First-principles data

Rh_Ni substitutional defect in amorphous Ni55W45, mean over sites by r2SCAN (remark: a learned potential made the glass) => Bader charge of Rh -0.69 e, Bader volume of Rh 15.1 Å³, magnetic moment of Rh 0.0 μB, distance from Rh to its nearest atom 2.42 Å
Y-Nb co-doped m-HfO2 (P21/c), 6.25 cat% Y and 6.25 cat% Nb, clamped to the polar phase's (001) plane at 0% biaxial strain, in its own lowest orientation, one quasi-random Hf28Y2Nb2O64 cell by r2SCAN+rVV10 => effective coordination number of O 3.4, mean bond length of O 2.125 Å
clean (110)-oriented RuAl surface, surface Ru atom (bonded to 6 Al and 4 Ru, and to O of the adsorbate; 0.1 Å above the adsorbate-free surface's top heavy atom; one of 2 alike) beside reacted N2O (split into N2 (on Ru) and O (on Al and Ru)), coverage 1.00 per nm² by r2SCAN on r2SCAN+rVV10 geometries (remark: other products may be lower) => Bader charge of Ru (ground state) -1.15 e, Bader charge of Ru (with the core hole, counting its charge) -1.10 e
one K atom on defect-free freestanding single-layer 1H-WSe2, at the transition state for passing through by r2SCAN+rVV10 => distance from the sheet's mid-plane 0.23 Å, Bader charge of K 0.58 e, Hirshfeld moment of K 0.04 μB, net spin moment 1 μB, shortest K-W distance 2.35 Å, shortest K-Se distance 2.62 Å
rhombohedral indium gallium zinc oxide (space group R3m), As_{Ga}, ordered model, charge +2, no free-carrier scattering, 1e20 defects/cm³ by PBEsol (partly with r2SCAN force constants) + T-matrix and Boltzmann transport (remark: the same calculation in r2SCAN missed its lab check on dopants that give free carriers; the defect's scattering is probably a little low; the real, disordered material conducts heat much less well) => mean phonon-defect scattering rate (0.5 THz) 0.012 ns⁻¹, mean phonon-defect scattering rate (1 THz) 0.16 ns⁻¹, mean phonon-defect scattering rate (1.5 THz) 0.67 ns⁻¹, mean phonon-defect scattering rate (2 THz) 2.3 ns⁻¹, mean phonon-defect scattering rate (3 THz) 22 ns⁻¹, mean phonon-defect scattering rate (4 THz) 40 ns⁻¹
dissociative electron capture by gaseous Mo(PF3)5 to form the Mo(PF3)4⁻ anion and neutral PF3 by PBE0-D3(BJ)//ωB97X-D3(BJ) (remark: not checked against measurements) => thermochemical threshold energy at 0 K -0.57 eV
the reaction TaHCp2* → TaH(Cp)* + (Cp)* on Si-terminated TaSi2(10-12) by harmonic transition-state theory on r2SCAN+rVV10//rev-vdW-DF2 (remark: the same calculation in rev-vdW-DF2 missed its lab check on barriers; the barrier may be far too high, as the path may not begin at the reactant's lowest pose) => log10 of the forward rate constant in s⁻¹ (200 °C) 3.3, log10 of the forward rate constant in s⁻¹ (300 °C) 4.9, log10 of the forward rate constant in s⁻¹ (400 °C) 6.1, log10 of the backward rate constant in s⁻¹ (300 °C, per site at unit coverages) -6.3
SOCl2 on clean Si(100)-p(2×2) with buckled dimers, coverage 0.85 per nm², intact by r2SCAN+rVV10 (remark: this method missed its lab check; at best metastable, as a reacted form is lower in r2SCAN+rVV10; a bond of the surface opens) => adsorption energy (negative if bound) -2.63 eV
amorphous Ga-Zn mixed oxide with a molar Ga-to-Zn ratio of 1:1, O atom (bonded to 1 Ga and 3 Zn; 3.01 Å from the defect) at an O vacancy holding one H (charge +1; as H on metal; the missing O was bonded to 1 Ga and 3 Zn; nearest metals Zn at 1.7 Å, Zn at 1.8 Å, Zn at 2.6 Å, Ga at 3.2 Å and Ga at 3.2 Å) by LAK on r2SCAN geometries (remark: such values missed their lab check; a learned potential made the glass; includes a lasting rearrangement of the glass) => quadrupole coupling C_Q of ¹⁷O -2.06 MHz
hydrogen interstitial in a-Ga2O3, mean over samples, Fermi level at the conduction band minimum, against ½H2 by HSE06 (relaxed in HSE06) (remark: a learned potential made the glass; not checked against measurements) => formation energy at the most stable site (charge +1) -0.16 eV, formation energy at the most stable site (charge -1, counting only the hydride at -1) 0.10 eV
(Ca, Zr)-codoped w-AlN with Ca on 12.5% and Zr on 12.5% of cation sites, stress-free, one quasi-random Al36Ca6Zr6N48 cell by r2SCAN (remark: not checked against measurements) => lattice constant a 3.267 Å, lattice constant c 5.090 Å
clean wurtzite ZnO(10-10) surface, reaction Zn* + SnCl4(g) → [1 Sn in Zn's place, with 2 Cl adsorbed]* + ZnCl2(g) at a top Zn atom (originally bonded to 3 O), 1.34 nm² cell by rev-vdW-DF2//r2SCAN+rVV10 (remark: not checked against measurements) => reaction energy of the conversion -1.53 eV